Simulation summary

rhombohedral N2 Sr1 Zr1 (#166) by r2SCAN meta-GGA => shear modulus 117 GPa, Young's modulus 283 GPa
tetragonal Cd1 F2 S2 Sr2 (#137) by r2SCAN meta-GGA => shear modulus 32 GPa, Young's modulus 81 GPa
tetragonal Al4 Hf1 Li2 Ti1 (#123) by r2SCAN meta-GGA => shear modulus 57 GPa, Young's modulus 135 GPa
rhombohedral Hg1 Pd2 Te6 (#148) by r2SCAN+rVV10 => shear modulus 24 GPa, Young's modulus 63 GPa